DFT (r2SCAN) run on L12 Pd₃Au, (110) in-plane biaxial strain of -1% finished: lowest optical phonon at the zone centre (negative if imaginary) = 121.0 cm⁻¹
MACE-MPA-0 (machine-learned potential) run on calcite-type GaBO3 (space group R-3c) finished: lowest optical phonon at the zone centre (negative if imaginary) = 199.2 cm⁻¹